Calculated properties

crystal	symmetry	system	method	remark	result	measured
Na<sub>2</sub>MnFeF<sub>6</sub>	C2/m, no. 12	-	PBE	not the ground state	density 3.561 g/cm3; avg. NN distance r<sub>NN</sub> 2.148 Å; lattice parameter along the a axis 10.45 Å; cell length b 3.178 Å; lattice parameter c 7.606 Å; β angle of the conventional unit cell 90.46 °	-
Ge<sub>2</sub>Sb<sub>2</sub>Te<sub>5</sub>	P1, no. 1	P1 order with 50% unlike pairs	PBE	-	density 5.923 g/cm3; avg. NN distance r<sub>NN</sub> 2.886 Å; lattice parameter along the a axis 7.495 Å; cell length b 7.527 Å; lattice parameter c 11.45 Å	Ge2Sb2Te5 (trigonal, P-3m1): density 6.441 g/cm³ (X-ray density)
LaBeSbO	P4/nmm, no. 129	-	PBE	-	density 5.929 g/cm3; avg. NN distance r<sub>NN</sub> 2.465 Å; lattice parameter along the a axis 4.119 Å; lattice parameter c 9.434 Å; average nearest-neighbor distance at the 8-coordinate Be site 2.727 Å	-
Ti<sub>4</sub>Nb<sub>2</sub>CN	P-3m1, no. 164	-	r2SCAN	-	density 5.916 g/cm3; avg. NN distance r<sub>NN</sub> 2.315 Å; lattice parameter along the a axis 2.980 Å; lattice parameter c 14.72 Å; average nearest-neighbor distance at the 12-coordinate Nb site 3.002 Å	-
SrCa4S5	R-3m	-	PBEsol	-	density 2.917 g/cm3; avg. NN distance r<sub>NN</sub> 2.843 Å; lattice parameter along the a axis 4.035 Å; lattice parameter c 49.45 Å; average nearest-neighbor distance at the 6-coordinate Ca site 2.833 Å	-
LaBiAl<sub>2</sub>O<sub>6</sub>	R32, no. 155	-	LDA	-	density 7.864 g/cm3; avg. NN distance r<sub>NN</sub> 1.993 Å; lattice parameter along the a axis 5.314 Å; lattice parameter c 12.89 Å; average nearest-neighbor distance at the 3-coordinate Bi site 2.390 Å	-
Co<sub>4</sub>GePb	P-6m2, no. 187	-	PBE	-	density 10.63 g/cm3; avg. NN distance r<sub>NN</sub> 2.424 Å; lattice parameter along the a axis 4.239 Å; lattice parameter c 5.174 Å; average nearest-neighbor distance at the 11-coordinate Pb site 2.676 Å	-
Al<sub>2</sub>GaAs<sub>3</sub>	P3m1, no. 156	-	PBEsol	-	density 4.220 g/cm3; avg. NN distance r<sub>NN</sub> 2.456 Å; lattice parameter along the a axis 4.013 Å; lattice parameter c 9.829 Å; average nearest-neighbor distance at the 4-coordinate Al site 2.458 Å	-
Nb<sub>3</sub>Ir<sub>3</sub>SnGeSi<sub>2</sub>	Pm, no. 6	-	r2SCAN	-	density 10.58 g/cm3; avg. NN distance r<sub>NN</sub> 2.493 Å; lattice parameter along the a axis 6.154 Å; cell length b 3.788 Å; lattice parameter c 7.429 Å; β angle of the conventional unit cell 90.32 °	-
Ti3VC4	Pm-3m	-	PBEsol	-	density 5.233 g/cm3; avg. NN distance r<sub>NN</sub> 2.127 Å; lattice parameter along the a axis 4.254 Å; average nearest-neighbor distance at the 6-coordinate Ti site 2.127 Å	-
ZnSiN2	R3m	-	PBEsol	-	density 4.821 g/cm3; avg. NN distance r<sub>NN</sub> 1.779 Å; lattice parameter along the a axis 3.058 Å; lattice parameter c 15.49 Å; average nearest-neighbor distance at the 4-coordinate Si site 1.821 Å	-
Pb<sub>2</sub>HfTiO<sub>6</sub>	R3m, no. 160	-	PBEsol	-	density 9.298 g/cm3; avg. NN distance r<sub>NN</sub> 2.060 Å; lattice parameter along the a axis 5.687 Å; lattice parameter c 14.09 Å; smallest separation between any lead atom and another atom 2.464 Å	-
PbSi3Ge4	Amm2	-	PBE	-	density 4.933 g/cm3; avg. NN distance r<sub>NN</sub> 2.468 Å; lattice parameter along the a axis 4.082 Å; cell length b 8.227 Å; lattice parameter c 11.67 Å; average nearest-neighbor distance at the 4-coordinate Pb site 2.656 Å	-
Pb<sub>2</sub>ZrNbO<sub>6</sub>	I4mm, no. 107	-	PBEsol	-	density 8.343 g/cm3; avg. NN distance r<sub>NN</sub> 2.133 Å; lattice parameter along the a axis 5.810 Å; lattice parameter c 8.191 Å; average nearest-neighbor distance at the 6-coordinate Nb site 2.011 Å	-
GeTi2O6	C222	-	PBE	-	density 2.539 g/cm3; avg. NN distance r<sub>NN</sub> 1.784 Å; lattice parameter along the a axis 5.698 Å; cell length b 9.759 Å; lattice parameter c 6.218 Å; average nearest-neighbor distance at the 4-coordinate Ti site 1.816 Å	-
Hf<sub>3</sub>SnS<sub>8</sub>	I-42m, no. 121	-	PBEsol	-	density 6.293 g/cm3; avg. NN distance r<sub>NN</sub> 2.476 Å; lattice parameter along the a axis 6.128 Å; lattice parameter c 12.79 Å; average nearest-neighbor distance at the 8-coordinate Sn site 2.864 Å	-